compound & case & functional & remark & result \\
\hline
In-Ga-Zn oxide (amorphous, 2:1:2 metal atomic ratio) & In atom (neighbours O at 2.13, 2.16, 2.19, 2.25, 2.26 and 2.38 Å; nearest metal Zn at 3.10 Å; 4.49 Å from the defect) at an O vacancy (charge +1; the missing O was bonded to 2 In, 1 Ga and 1 Zn; nearest metals Ga at 1.8 Å, Zn at 1.9 Å, In at 2.7 Å, In at 2.8 Å and Zn at 3.3 Å) & LAK on r2SCAN geometries & a learned potential made the glass; this form is never the stable one in HSE06 & s-like net spin within the atom's PAW radius 0.002 electrons; p-orbital spin population in the atom's PAW sphere 0.001 electrons; d contribution to the atomic spin moment inside the PAW sphere 0.000 electrons \\
amorphous InGaZnO$_{4}$ (a-InGaZnO$_{4}$) & O atom (neighbours Ga at 1.82 Å (which has 3 O), Ga at 1.85 Å (4 O), Zn at 1.97 Å (4 O); 2.85 Å from the defect) at an O vacancy (charge +1; the missing O was bonded to 1 In, 1 Ga and 1 Zn; nearest metals Ga at 1.7 Å, Zn at 2.1 Å, In at 2.4 Å, Zn at 3.0 Å and Ga at 3.5 Å) & DFT (r2SCAN) & a learned potential made the glass; this form is never the stable one in HSE06 & s-like net spin within the atom's PAW radius 0.004 electrons; p-orbital spin population in the atom's PAW sphere 0.047 electrons \\
amorphous Ga-Zn-O with Ga:Zn = 1:1 & O atom (neighbours Ga at 1.83 Å (which has 2 O), Ga at 1.86 Å (4 O), Ga at 1.93 Å (5 O); 2.95 Å from the defect) at an O vacancy holding one H (charge 0; as H on metal; the missing O was bonded to 2 Ga and 1 Zn; nearest metals Ga at 1.6 Å, Ga at 1.9 Å, Zn at 2.5 Å, Zn at 3.0 Å and Zn at 3.3 Å) & LAK on r2SCAN geometries & a learned potential made the glass; this form is never the stable one in HSE06 & s-like net spin within the atom's PAW radius 0.005 electrons; p-orbital spin population in the atom's PAW sphere 0.065 electrons \\
amorphous Ga-Zn-O with Ga:Zn = 5:1 & Ga atom (neighbours O at 1.88, 1.92, 2.00, 2.01 and 2.02 Å; nearest metal Ga at 2.85 Å; 4.24 Å from the defect) at an O vacancy (charge +1; the missing O was bonded to 3 Ga; nearest metals Ga at 1.6 Å, Ga at 2.7 Å, Ga at 2.8 Å, Ga at 3.1 Å and Ga at 3.4 Å) & LAK on r2SCAN geometries & a learned potential made the glass; this form is never the stable one in HSE06 & s-like net spin within the atom's PAW radius 0.004 electrons; p-orbital spin population in the atom's PAW sphere 0.003 electrons; d contribution to the atomic spin moment inside the PAW sphere 0.001 electrons \\
amorphous Ga-Zn-O with Ga:Zn = 2:1 & Ga atom (neighbours O at 1.87, 1.88 and 1.88 Å; H at 1.66 Å; nearest metal Zn at 2.90 Å; 1.66 Å from the defect) at an O vacancy holding one H (charge 0; as H on metal; the missing O was bonded to 2 Ga and 1 Zn; nearest metals Ga at 1.7 Å, Ga at 2.1 Å, Zn at 2.2 Å, Ga at 3.1 Å and Ga at 3.3 Å) & DFT (r2SCAN) & a learned potential made the glass; it may ionize in a larger cell; this form is never the stable one in HSE06 & s-like net spin within the atom's PAW radius -0.003 electrons; p-orbital spin population in the atom's PAW sphere -0.001 electrons; d contribution to the atomic spin moment inside the PAW sphere 0.003 electrons \\
amorphous In-Ga-Zn oxide (In:Ga:Zn = 4:2:3) & In atom (neighbours O at 2.05, 2.12, 2.12, 2.15, 2.19 and 2.61 Å; nearest metal Zn at 3.12 Å; 4.78 Å from the defect) at an O vacancy (charge +1; the missing O was bonded to 2 In and 1 Zn; nearest metals In at 2.0 Å, Zn at 2.1 Å, In at 2.2 Å, Ga at 3.5 Å and In at 3.5 Å) & DFT (r2SCAN) & a learned potential made the glass; it may ionize in a larger cell; this form is never the stable one in HSE06 & s-like net spin within the atom's PAW radius 0.003 electrons; p-orbital spin population in the atom's PAW sphere 0.001 electrons; d contribution to the atomic spin moment inside the PAW sphere 0.000 electrons \\
amorphous In-Ga-Zn oxide (In:Ga:Zn = 1:3:6) & Zn atom (neighbours O at 1.93, 1.98, 2.01 and 2.33 Å; nearest metal Zn at 2.73 Å; 3.74 Å from the defect) at an O vacancy (charge +1; the missing O was bonded to 2 Ga and 1 Zn; nearest metals Ga at 1.7 Å, Zn at 2.6 Å, Zn at 3.1 Å, Ga at 3.2 Å and Zn at 3.5 Å) & LAK on r2SCAN geometries & a learned potential made the glass; this form is never the stable one in HSE06 & s-like net spin within the atom's PAW radius 0.002 electrons; p-orbital spin population in the atom's PAW sphere 0.000 electrons; d contribution to the atomic spin moment inside the PAW sphere 0.000 electrons \\
amorphous Ga$_{2}$O$_{3}$ (a-Ga$_{2}$O$_{3}$) & O atom (neighbours Ga at 1.86 Å (which has 3 O), Ga at 1.93 Å (5 O), Ga at 1.95 Å (6 O); 2.8 Å from the defect) at an O vacancy holding one H (charge 0; as H on metal; the missing O was bonded to 3 Ga; nearest metals Ga at 1.7 Å, Ga at 1.8 Å, Ga at 1.9 Å, Ga at 3.3 Å and Ga at 3.3 Å) & HSE06 on r2SCAN geometries & a learned potential made the glass; this form is never the stable one in HSE06 & s-like net spin within the atom's PAW radius 0.008 electrons; p-orbital spin population in the atom's PAW sphere 0.067 electrons \\